crystal & symmetry & functional & result \\
\hline
antimony telluride & Fdd2, #43 & r2SCAN+rVV10 & imaginary part of the dielectric constant due to interband transitions at 3 eV 16; imaginary part of the dielectric constant due to interband transitions at 5 eV 3.9 \\
YMgRhIr & F-43m & r2SCAN & real part of the dielectric function at 633 nm -8.7; imaginary part of the dielectric function at 633 nm 13 \\